Simulation summary

| crystal | symmetry | case | functional | remark | result |
|---|---|---|---|---|---|
| amorphous 2:1:3 indium-gallium-zinc oxide | - | O atom (bonded to 3 In and 1 Ga; to 2 In, 1 Ga and 1 Zn without the defect; 2.17 Å from the defect) at an O vacancy holding one H (charge -1; as H on metal; the missing O was bonded to 2 In and 1 Ga; nearest metals Ga at 2.0 Å, In at 2.4 Å, In at 2.4 Å, Zn at 3.1 Å and Ga at 3.1 Å) | r²SCAN | such values missed their lab check; a learned potential made the glass; it may ionize in a larger cell; metals trap two of the electrons, and in HSE06 such forms are almost never as stable as charge +1; includes a lasting rearrangement of the glass | ¹⁷O quadrupole coupling constant (C_Q) -2.19 MHz; quadrupole asymmetry parameter η 0.75 |
| MoSi2 (molybdenum disilicide) | #139 | brittle cleavage on a (001) plane containing an interstitial boron layer, C11b structure with 2.44 B atoms per nm² (equivalently 1 per 4 2D primitive cells), neutral cell, separation between planes 1.33 Å apart, both cleavage faces terminated by Si | r2SCAN+rVV10 on r2SCAN geometries | not checked against measurements | change in relaxed work of separation per B atom (bulk-to-surface segregation energy, negative if embrittling) -2.45 eV; relative change in relaxed work of separation with respect to the pure crystal -17.5 %; energy per unit cross-sectional area to cleave into two relaxed surfaces 4.52 J/m2 |
| hydroxylated m-HfO2(001) at a bridging OH coverage of 7.6 nm⁻² | - | F atom (bonded to C, and to Hf of the surface) of intact adsorbed hexafluoroacetylacetone (enol), at a coverage of 0.95/nm² | HSE06 ΔSCF on r2SCAN+rVV10 geometries | not checked against measurements; at best metastable, as a reacted form is lower | F 1s binding energy shift relative to F bonded to C in gas-phase hexafluoroacetylacetone (1.32 Å from its heavy neighbor) -0.86 eV |
| amorphous In-Zn oxide (In:Zn = 1:5) | - | Zn atom (bonded to 4 O at 1.95 to 2.07 Å), defect-free, quenched sample 5 | r2SCAN with semicore states | such values missed their lab check; a learned potential made the glass | nuclear quadrupole coupling constant C_Q of ⁶⁷Zn 26.7 MHz |
| diamond cubic silicon | #227 | sulfur-platinum pair (SSi–PtSi), charge +1, spin 1/2, about C1 symmetry, nucleus: Si with 4 Si at 2.35 to 2.37 Å, 3.86 Å from the atom with the most spin, mean of 2 alike | HSE | - | integrated spin magnetization in the atom's Voronoi volume 0.043 electrons; s-orbital spin population in the atom's PAW sphere 0.004 electrons; p-orbital spin population in the atom's PAW sphere 0.013 electrons; d-orbital spin population in the atom's PAW sphere 0.002 electrons |
| tetragonal ZrO2 in P42/nmc with Sr at 3.12% of the cation sites, compensating O vacancies at 1.56% and non-compensating O vacancies at 3.12% of the O sites | - | zero pressure, one Zr31SrO61 SQS | r2SCAN+rVV10 | - | mean Born charge of strontium 2.60 e; mean Born charge of zirconium 5.32 e; mean Born charge of oxygen -2.74 e |
| cubic yttrium(III) oxide | - | scandium-on-yttrium substitution (ScY), Y site surrounded by 6 O atoms averaging 2.28 Å away, m_tot(q = 0) = 0 μB, m_tot(q = -1) = 1 μB | HSE | from an extrapolated curve; such values missed their lab check | Franck–Condon energy EFC in final charge state -1, from the ground-state geometry of initial charge state 0 1.31 eV; Huang-Rhys parameter for charge state -1, from the relaxed geometry of charge state 0 35 |
| reaction AlH3(N(CH3)3)* → AlH3* + N(CH3)3* on Al/Co-terminated CoAl(110) precovered with 3.3 PF3 per nm² | - | slab area 0.91 × 10⁻¹⁴ cm² per cell | optB88-vdW//rev-vdW-DF2 | the same calculation in rev-vdW-DF2 missed its lab check on clean surfaces' barriers; no saddle, and the path may rise further | Ea along the proposed path (from the adsorbed reactant) 1.07 eV; barrier along the proposed path, relative to the gas-phase reactant -2.30 eV |
| bare β-Si3N4(0001) | - | surface N atom (bonded to H and 2 Si; 0.3 Å below the adsorbate-free surface's top heavy atom) beside reacted AsH3 (split into AsH (on N and Si), H (on Si) and H (on N)), coverage 0.67 per nm² | PBEsol ΔSCF on r2SCAN+rVV10 geometries | its lab check passed, but had no case like this; the surface is metastable, as it has a lower form; other products may be lower | binding energy Eb of the nitrogen 1s level with respect to the vacuum level of the surface without adsorbates (calibrated to one measured line) 403.68 eV; ΔBE(N 1s) vs. the substrate peak 0.86 eV |
| OH-terminated α-cristobalite SiO2(101) with 4.9 single Si-OH groups per nm² | - | band of the O-H stretch of hydrogen-bonded OH bonded to Si (one mode per cell) at the reacting site before the step Zn-O-H* + HfCl4 → Zn-O-HfCl3* + HCl (earlier: ZnMe2 binds at O-H and loses Me as CH4, then H2O replaces the grafted group's Me with OH, releasing CH4), computational cell 1.6 nm² in area | r2SCAN+rVV10 | such values missed their lab check in r2SCAN+rVV10 | harmonic wavenumber 2988 cm⁻¹; harmonic frequency with H replaced by D 2187 cm⁻¹ |
| a shorted capacitor of tetragonal (P4mm) BaTiO3 (001) between Pt(001) electrodes | - | 17 cation planes thick, ending in BaO, fcc Pt strained to fit the film, abrupt single-domain model, with La in place of all the outermost cations at its top interface, polarized away from the top interface, reached by spontaneous reversal from the opposite polarity, planes counted from the interface that the polarization points away from | r2SCAN+rVV10 | not checked against measurements | average cation Bader charge in cation layer 7 1.56 e; average cation Bader charge in cation layer 8 2.29 e; average cation Bader charge in cation layer 9 1.56 e; average cation Bader charge in cation layer 10 2.29 e; average cation Bader charge in cation layer 11 1.56 e; average cation Bader charge in cation layer 12 2.28 e |
| aqueous cleavage of the Si-H bond of Si-H at a corner of a ten-atom cage cut from silicon and capped with H, as on a (111) face (a cluster model of silicon) by NH2O⁻ | - | 3 added explicit waters, c(etchant) = 1 mol/L, associative path instead of the lowest path located | r2SCAN-D4/SMD//B3LYP-D4 | this method missed its lab check | Gibbs free energy barrier at 25 °C (largest rise from the reactants or any preceding minimum) 97.1 kJ mol⁻¹ |
| bare (0001) surface of α-Al2O3 | - | W atom (in Cl2OW; bonded to O and 2 Cl, and to 2 O of the surface) of reacted WOCl4 (split into Cl2OW (on Al and O) and 2 × Cl (on Al)), at a coverage of 0.73/nm² | r2SCAN ΔSCF on r2SCAN+rVV10 geometries | its lab check passed, but had no case like this; its calibration, in a metal, may not carry over; other products may be lower; less sure, as electrons probably drifted into a level that the hole pulls down; less sure for a transition metal in a compound | binding energy Eb of the tungsten 4f7/2 level with respect to the vacuum level of the surface without adsorbates (calibrated to one measured line) 40.74 eV |
| holmium-doped tetragonal HfO2 (space group P42/nmc) with Ho on 18.8% of its cation sites and compensating vacancies on 4.69% of its O sites | - | zero pressure, one Hf26Ho6O61 SQS | r2SCAN+rVV10 | not checked against measurements; the tetragonal cell is distorted, and is tetragonal only on average; nearer to cubic than to tetragonal | Hill average of the bulk modulus, KH 211 GPa; shear modulus (Voigt–Reuss–Hill average) 82 GPa |
| a-InGaZnO4 at a surface coverage of 6.9 OH/nm² | - | reaction O-SiH(NMe2)2* + H2O → O-SiH(NMe2)(OH)* + HNMe2 (co-reactant's ligand exchange; following O-H* + SiH(NMe2)3 → O-SiH(NMe2)2* + HNMe2; the grafted Si is bonded to one O of the surface), simulation box cross-sectional area: 1.16 nm2 | RPBE//r2SCAN+rVV10 | r2SCAN+rVV10 missed its lab check on barriers; a higher saddle may lie on the way; one patch of a glass that a learned potential made | forward barrier, largest rise from a minimum to a saddle point 0.21 eV; transition-state energy relative to the separated reactants -0.14 eV; backward barrier, taken as the largest minimum-to-saddle rise 1.26 eV; effective barrier with desorption included (largest climb from any state to a later one along the reaction path) 0.21 eV |
| bilayer of GaSe-type GaInS2 (S-Ga-In-S from the bottom) on SnSe2 with its upper layer shifted 5/12 of the cell's long diagonal from AbC CbbC stacking | - | bottom-to-top lettering, capital letters mark anions, one common strained lattice for all layers, AbC AccA registry at 1/3 | r2SCAN+rVV10 | not checked against measurements | energy relative to AbC AccA stacking 8.11 meV per unit cell; interlayer distance between facing atomic planes 3.245 Å; potential step (top vacuum minus bottom vacuum) -322.0 mV |
| Re_Ru substitutional defect in amorphous Ru50Zr50 | - | site average | r²SCAN | a learned potential made the glass | electrons lost by Re according to Bader charge analysis -1.38 e; volume of the Bader basin of Re 23.2 Å^3; μ(Re) 0 μB; distance between Re and the closest atom 2.61 Å |
| IrO2 (iridium dioxide) | #136 | Os impurity, chemical potentials bounded by the elemental phases or spontaneous vacancy formation, competing compounds not considered | PBEsol on r2SCAN geometries | not checked against measurements; this route is in doubt | equilibrium interstitial diffusion activation energy Q in the Ir-rich limit, measured from its lowest-energy site 6.81 eV; equilibrium interstitial diffusion activation energy Q in the O-rich limit, measured from its lowest-energy site 9.47 eV |
| reaction Sc(Me-amd)Cp2* + H* → Sc(Me-amd)(Cp)* + CpH* on Sc/Si-terminated ScSi(010) (axes c < a < b) | - | Me-amd: N,N'-dimethylacetamidinate | optB88-vdW//rev-vdW-DF2 | this method puts whole depositions too far uphill; an adsorbate's ring lies on the surface, and has nearly left its metal | reaction energy for separately adsorbed reactants and products 0.36 eV |
| interstitial H near the interface of amorphous Al2O3 on ZnO(11-20) | - | d = 2.3 Å from interface 1 into ZnO, 1 O bond(s) for q = +1, 2 Zn bond(s) for q = -1 | r²SCAN | one site in one model; shallow levels aren't counted | stable charge state q for EF anywhere in the ZnO band gap 1 e |
| palladium at the Σ13 (510)[001] symmetric tilt boundary of face-centered cubic Cu | - | A = 0.98 nm² per solute | r²SCAN | this method missed its lab check | E_seg at the most favorable segregation site, relative to a substitutional site in bulk Cu (negative if bound) -0.50 eV |
| splitting of SiI3CH2CHCH2* into CH2CHCH2* + SiI3* on the mixed cobalt/silicon-terminated CoSi2(110) surface | - | - | harmonic transition-state theory on RPBE//rev-vdW-DF2 | - | log10 of the forward rate constant in s⁻¹ at 200 °C 0.4; log10 of the forward rate constant in s⁻¹ at 300 °C 2.8; log10 of the forward rate constant in s⁻¹ at 400 °C 4.5; log10 kb (s⁻¹ per site, unit coverages) at 300 °C -5.4; log10 γ at 300 °C, γ = reaction probability per gas-surface collision -18.2 |
| wurtzite gallium(III) nitride | #186 | vacancy-arsenic pair (VN–AsN), spin magnetic moments of 0 and 1 μB in charge states +1 and 0, respectively, metastable in charge state +1 | HSE | such values missed their lab check | Franck–Condon energy EFC in final charge state +1, from the ground-state geometry of initial charge state 0 0.76 eV; Huang-Rhys parameter for charge state +1, from the relaxed geometry of charge state 0 28; ħω_eff, charge state q = +1, along the +1/0 configuration coordinate 23 meV; Franck–Condon energy EFC in final charge state 0, from the ground-state geometry of initial charge state +1 0.73 eV; Huang-Rhys parameter for charge state 0, from the relaxed geometry of charge state +1 26; ħω_eff, charge state q = 0, along the +1/0 configuration coordinate 24 meV |
| m-HfO2(001)/a-SiO2 heterostructure | - | Hf atom (bonded to 5 O at 1.96 to 2.40 Å; 1.8 Å from the defect's centre; 1.3 Å into the monoclinic HfO2 from the interface) at an O vacancy (charge -2; 2.5 Å into the monoclinic HfO2 from the interface) in a stack | PBEsol ΔSCF on HSE06 geometries | atoms' shifts narrowly missed their lab check; one small model of the interface; the frozen core made Hf's shifts 21% too large in test molecules | Hf 4f chemical shift relative to the same atom in the absence of the defect -2.15 eV; Hf 4f core-level shift in the initial-state approximation, with respect to the same atom in the absence of the defect -1.37 eV; Hf 4f ΔBE, final-state part (with defect minus without, same atom) -0.78 eV |
| interstitial Cl atom beneath the Mo3Si(110) surface with Si termination | - | 1.5 Cl/nm², most stable site at a depth of 2.15–4.3 Å | rev-vdW-DF2 | - | Cl height above the topmost atoms of the clean surface -4.02 Å; Cl–Si nearest-neighbour distance 2.07 Å; Cl–Mo nearest-neighbour distance 2.22 Å; atoms-in-molecules (AIM) charge of chlorine -1.07 e |
| unfunctionalized (10-10) face of ZnO in the wurtzite structure | - | Cl atom (in Cl2Ti; bonded to Ti, and to Zn of the surface) of the adsorbed product of the step TiCl3* → TiCl2* + Cl* (earlier: TiCl4 dissociates at its bond to Cl), at a coverage of 0.75/nm² | HSE06 ΔSCF on r2SCAN+rVV10 geometries | not checked against measurements; the product may have lower forms | Cl 2p3/2 core-electron binding energy shift (ΔCEBE) relative to Cl bound to Ti in an isolated TiCl4 molecule -2.21 eV |
| VSi2 (vanadium disilicide) | #180 | randomly distributed O interstitials, 3.2 for every 100 sites of the host lattice, starting from ferromagnetic order, stationary atoms, mean over transport directions | LDA + Kubo-Greenwood on PBEsol geometries | not checked against measurements; the host has few or slow carriers, so it may be off severalfold; the interstitials may not be on their most stable site; another site could change it twofold or more | residual electrical resistivity of the up-spin subband alone (initial moments taken as spin up) 270 μΩ-cm; spin-resolved residual resistivity for spin opposite to the starting magnetization 270 μΩ-cm |
| 4H-silicon carbide | - | vanadium-on-silicon substitution complexed with a fluorine-on-carbon substitution, 4H polytype, charge +3, Cs symmetry, atom: the defect's F, with 3 Si as neighbours | RPBE at r2SCAN's lattice | - | highest local vibrational mode (LVM) frequency with only this atom allowed to move 255 cm⁻¹ |
| free sheet of graphene | - | one impact of a neutral 25 eV Ar atom, incident along the normal, aimed at a point 0.1 Å from the middle of the widest gap between the top atoms, on a line that passes 1.32 Å from C at the top and 1.36 Å from C at the top, slab at 0 K | r2SCAN molecular dynamics | not checked against measurements; one trajectory, not a mean | number of ruptured substrate bonds in the final configuration 0.00 |
| c-indium sesquioxide | - | fluorine-zirconium pair (F_i–Zr_In), charge +1, spin 1/2, on the In site with 6 O at a mean 2.19 Å, about C1 symmetry, nucleus: O with 2 In at 2.13 to 2.33 Å, 1 Zr at 2.14 Å and 1 F at 2.23 Å, with the most spin | HSE | a lower, rearranged state exists | smallest-magnitude principal value of the ¹⁷O hyperfine tensor 74.0 MHz; ¹⁷O HFC principal value Aii (second largest in magnitude) 74.8 MHz; ¹⁷O A-tensor eigenvalue of largest magnitude -307 MHz; core-polarization contribution to the ¹⁷O isotropic hyperfine coupling constant 110 MHz |
| h-boron nitride | - | hydrogen-carbon pair (H_i–C_N), at the measured lattice, charge -1, spin 1/2, about C3v symmetry, nucleus: B with 3 N at 1.48 Å and 1 H at 1.55 Å, 1.55 Å from the atom with the most spin | DD-PBE0 on HSE06 geometries | this charge is never the stable one | ¹¹B Fermi contact term A_iso 72.1 MHz; dipolar hyperfine coupling T of ¹¹B (A∥ = a_iso + 2T) 21.9 MHz; e²qQ/h for ¹¹B 1.36 MHz; integrated spin magnetization in the atom's Voronoi volume 0.188 electrons |
| SiMe3Cl adsorbed on bare monoclinic ZrO2(001) | - | coverage 0.93 per nm², reacted: split into SiC3H9 (on O) and Cl (on Zr), 1 Si-Cl bond opened | ωB97M-V//r2SCAN+rVV10 | not checked against measurements; the surface is metastable, as it has a lower form; other products may be lower | energy of reactive adsorption from the gas phase, negative for exothermic adsorption -3.17 eV |